Computed values

| crystal | symmetry | system | theory | electron effective mass [m_e] |
|---|---|---|---|---|
| MoSeTe | - | atomically thin sheet | rSCAN | 0.57 |
| indium gallium aluminum oxide (InGaAl2O6) | R3, no. 146 | - | DFT (PBE) | 0.31 |